[LAK] GeMoSi (F222, no. 22): mean atomic volume = 14.5 Å^3/atom
[HISS] TaTi3 (I4/mmm, no. 139), on the lattice of TaAl3: theoretical band gap E_g = 0.00 eV; vs measured: unstrained TaTi3 (phase not stated): band gap = 0 eV (a metal, no gap)